Computed values

| compound | space group | system | method | remark | c-axis lattice parameter [Å] |
|---|---|---|---|---|---|
| ZrHfS2TeSe | P3m1, no. 156 | superlattice, 2/2 stacking | PBE+D3(BJ) | doubtful | 24.25 |